DFT results

| compound | symmetry | functional | result |
|---|---|---|---|
| RbMnPuS3 | Cmcm | r2SCAN+rVV10 | unsigned on-site spin magnetic moment (Mn, w/ SOC) 4.02 μB; unsigned on-site spin magnetic moment (Pu, w/ SOC) 4.43 μB; net spin magnetisation including spin-orbit coupling 0.14 μB per formula unit |
| Tl2PuS3 | No. 11 | r2SCAN+rVV10 | unsigned on-site spin magnetic moment (Pu, w/ SOC) 3.82 μB |
| Cu3NpBr8 | No. 166 | r2SCAN+rVV10 | unsigned on-site spin magnetic moment (Cu, w/ SOC) 0.23 μB; unsigned on-site spin magnetic moment (Np, w/ SOC) 2.85 μB; net spin magnetisation including spin-orbit coupling 1.89 μB per formula unit |
| AgGeIrO6 | C2/c | DFT-r2SCAN | unsigned on-site spin magnetic moment (Ag, w/ SOC) 0.29 μB; unsigned on-site spin magnetic moment (Ir, w/ SOC) 0.74 μB |
| KCuAuBr6 | No. 1 | r2SCAN+rVV10 | unsigned on-site spin magnetic moment (Cu, w/ SOC) 0.48 μB |
| HfRhIrSn | No. 216 | DFT-r2SCAN | unsigned on-site spin magnetic moment (Rh, w/ SOC) 0.39 μB |
| Fe2Ru2Ir5 | No. 12 | DFT-r2SCAN | unsigned on-site spin magnetic moment (Fe, w/ SOC) 3.00 μB |
| marcasite-type MnSb2 | - | DFT-r2SCAN | unsigned on-site spin magnetic moment (Mn, w/ SOC) 3.54 μB |